When the (010) BaMo₂O₁₆P₄ surface [P2₁/c, monoclinic] (terminated by a half layer of O, with a half layer of O, MoP, O, O, O, O, P, O, O, Ba, O, O, P, O, O, O, O, MoP, 2 O, 2 O and MoP beneath, from the bulk band edges) is calculated with HSE, the EA is 4.5 eV. When the (001) C₆H₇BrN₂O₃Pb surface [P2₁/c, monoclinic] (H-terminated, with 2 H (out of H₂N), N (out of H₂N), C and C beneath, from the bulk band edges) is calculated with HSE, the EA is 3.1 eV. We ran r2SCAN+rVV10 on the (100) CdNaSb surface [Pnma, orthorhombic] (Na-terminated, with Cd beneath, from the bulk band edges) and found that its EA is 2.5 eV. We ran HSE on the (001) HgAg₂I₄ surface [I-4, tetragonal] (terminated by a half layer of Ag, with 2 I beneath, from the bulk band edges) and found that its EA is 4.4 eV. When the (100) spinel Sc₂MgSe₄ surface (terminated by a half layer of Mg, with 2 Se beneath, from the bulk band edges) is calculated with r²SCAN, the EA is 4.3 eV. We ran r²SCAN on the (100) ZnY₂BaO₅ surface [Pnma, orthorhombic] (terminated by 2 O, with Y beneath, from the bulk band edges) and found that its EA is 0.7 eV. We ran HSE on the (001) MoBaO₄ surface [C2/m, monoclinic] (terminated by O (out of BaO₃), with O beneath, from the bulk band edges) and found that its EA is 3.2 eV. When the (101) CuLaOTe surface [P4/nmm, tetragonal] (La-terminated, with CuO beneath, from the bulk band edges) is calculated with r²SCAN, the EA is 1.3 eV. When the (100) facet of bodieite (Bi₂SO₁₀Te₂) (O-terminated, with O and Bi beneath, from the bulk band edges) is calculated with HSE, the EA is 2.8 eV. We ran HSE on the (001) CaKBr₃ surface [Pnma, orthorhombic] (terminated by 2 Br, with Br beneath, from the bulk band edges) and found that its EA is 1.8 eV. When the (010) C₁₁H₁₈CdO₁₀ surface [P-1, triclinic] (terminated by 4 H (out of H₄O), with H, CHO, O (out of H₄O) and H beneath, from the bulk band edges) is calculated with HSE, the EA is 1.2 eV. When the (11-24) AgSbTeO₆ surface [P-31c, trigonal] (O-terminated, with AgSbTeO₄ beneath, from the bulk band edges) is calculated with HSE, the EA is 5.2 eV. When the (110) ordered AgAlSe₀.₅S₁.₅ surface [C2, monoclinic] (Ag-terminated, with S beneath, from the bulk band edges) is calculated with HSE, the EA is 3.6 eV. We ran HSE on the (100) Ba₂Ge surface [Pnma, orthorhombic] (Ba-terminated, with Ba beneath, from the bulk band edges) and found that its EA is 1.6 eV. We ran r2SCAN+rVV10 on the (10-1) InSb₃S₆ surface [P2₁/m, monoclinic] (S-terminated, with Sb (out of SbS) and S beneath, from the bulk band edges) and found that its EA is 4.4 eV. When the (110) Bi₄Au₃La₃ surface [I-43d, cubic] (terminated by a half layer of Bi, with LaAu beneath, from the bulk band edges) is calculated with HSE, the EA is 3.8 eV.